Calculated properties

Compound; Symmetry; Theory; Compression modulus [GPa]
Sr2PdO3; Immm; DFT-r2SCAN; 110
FeIr7; Fm-3m; DFT-r2SCAN; 345
CsCl-type CaHg; Pm-3m; DFT-r2SCAN; 42
Pb2Mn3(HPO4)2(PO4)2; P2_1/c; r2SCAN+U; 60
La4RuAu; C2/c; DFT-r2SCAN; 40
IrAgZn4; C2/m; DFT-r2SCAN; 126
NbCoNiRu; Pmmm; DFT-r2SCAN; 226
Ga2Se2S; Cc; DFT-r2SCAN; 34
Ti8C3N4; C2/m; DFT-r2SCAN; 256
Sc3NiAl2; P4/mmm; DFT-r2SCAN; 89
Sc3MnPd12; P4/mmm; DFT-r2SCAN; 159
HfVSi; I4/mmm; DFT-r2SCAN; 150
C10H8CdN2O2S2; P2_1/c; r2SCAN+rVV10; 20
Pb2InI5; I4/mcm; r2SCAN+rVV10; 21
ScCoGa4; Cmcm; DFT-r2SCAN; 106
Sr2AlRuO6; Fm-3m; DFT-r2SCAN; 186
Ti2Ni2AlBi; I-42d; DFT-r2SCAN; 128
Mg4CdSe5; P3m1; r2SCAN+rVV10; 51
Gd3Ru4Si12; Cmce; DFT-r2SCAN; 154
CaYMg14; P-6m2; DFT-r2SCAN; 37
SnNbTe2; P-6m2; r2SCAN+rVV10; 53
Rb2CuCl3; Pnma; r2SCAN+rVV10; 24
MoCr2Rh5; I4/mmm; DFT-r2SCAN; 235
NbPt12Zn3; P4/mmm; DFT-r2SCAN; 242